Computed values

crystal; symmetry; case; method; remark; result; measured
rock-salt TiN; Fm-3m; -; GGA-PBEsol; -; "near-Fermi-level density of states (DOS, window half-width ≈ 0.2 eV) 0.399 states/eV per atom; average vF 7.360 10⁵ m/s; Hill shear modulus 201.8 GPa; Hill Young's modulus EH 495.2 GPa; elastic constant C11 644.4 GPa; elastic constant C12 131.2 GPa"; shear modulus 173 GPa (Brillouin scattering), Young's modulus 350 GPa, C11 625 GPa (cubic), C12 165 GPa (cubic)
MnNiGaSn; F-43m; -; PW91; -; "near-Fermi-level density of states (DOS, window half-width ≈ 0.2 eV) 0.417 states/eV per atom; average vF 4.726 10⁵ m/s; spin polarization near the Fermi level 16.03 %; maximum atom-resolved spin moment 3.825 μB"; -
ThTc2Si2; I4/mmm; +0.8% biaxial strain in the (001) plane; optB86b-vdW; doubtful; E_strain 0.797 meV/atom; -
cubic LAO; Pm-3m, cubic; -3% uniaxial strain along [001]; PET-OMat-S (machine-learned potential); -; "E_strain 8.689 meV/atom; uniaxial stress (tension positive) -8.548 GPa"; -